[r²SCAN] silicon carbide (space group F-43m, #216), B_Si substitutional defect at a 30° Shockley partial with Si core, Burgers vector 1/6⟨112⟩, line along ⟨110⟩, glide plane (111), core structure: glide set, with its core atoms paired along the line, one defect per 12.3 Å of line (remark: not checked against measurements): transition level above the bulk valence band (+1/0, at the core) = 1.45 eV, transition level above the bulk valence band (0/-1, at the core) = 1.58 eV, transition level above the bulk valence band (+1/0, in the bulk) = 0.01 eV, transition level above the bulk valence band (0/-1, in the bulk) = 0.13 eV